Calculated properties

- amorphous InGaZnO4, O atom (bonded to 1 In and 2 Ga; 3.32 Å from the defect) at an O vacancy (charge +2; the missing O was bonded to 2 In and 1 Zn; nearest metals In at 1.9 Å, In at 2.3 Å, Zn at 2.4 Å, Ga at 3.4 Å and Ga at 3.5 Å): DFT (r2SCAN) (remark: such values missed their lab check; a learned potential made the glass; includes a lasting rearrangement of the glass) quadrupole coupling C_Q of ¹⁷O 5.33 MHz, field-gradient asymmetry η 0.14